| crystal | space group | case | functional | result |
|---|---|---|---|---|
| Sc2MgIr2Sb2 | R-3m | - | r²SCAN | formation energy -0.77 eV/atom |
| NiFeF4 | Cmmm | temperature: 300 | r²SCAN+U | share of the heat-carrying phonons' scattering that is by four-phonon collisions at 300 K by the Boltzmann equation in r2SCAN+U 13.0 %; free path beyond which half of the heat is carried at 300 K by the Boltzmann equation in r2SCAN+U 15.3 nm |